First-principles data

compound; symmetry; case; theory; result
Si; -; point defect W_{Si}, charge -1, spin 1/2, about D2d symmetry, nucleus: Si with 3 Si at 2.35 to 2.36 Å and 1 W at 2.41 Å, 2.41 Å from the atom with the most spin, mean of 4 alike; r²SCAN on HSE06 geometries; Voronoi spin population of the atom 0.016 electrons
A-type La2O3; -; point defect Co_{La}, charge -2, spin 1, about C1 symmetry, nucleus: La with 7 O at 2.37 to 2.71 Å and 1 Co at 3.10 Å, 3.1 Å from the atom with the most spin; HSE06; "Voronoi spin population of the atom -0.013 electrons; integrated p spin density inside the atomic PAW sphere -0.001 electrons; Nd↑ − Nd↓ in the atom's PAW sphere -0.005 electrons; f component of the site's PAW-sphere spin magnetisation -0.002 electrons"
4H-SiC; -; Ti_{Si}-Cl_{C} associate, 4H polytype, charge +2, spin 1/2, on the quasi-cubic site of C and the quasi-cubic site of Si, about Cs symmetry, nucleus: Ti with 4 C at 1.96 to 2.34 Å, 1 Cl at 2.42 Å and 1 Si at 2.62 Å, part of the defect and with the most spin; DD-PBE0 on HSE06 geometries; Voronoi spin population of the atom 0.702 electrons
monoclinic ZrO2; P21/c; Ni on Zr's site, charge -1, spin 1/2, about C1 symmetry, nucleus: Zr with 7 O at 2.05 to 2.30 Å, 3.8 Å from the atom with the most spin; PBEsol on HSE06 geometries; Voronoi spin population of the atom -0.001 electrons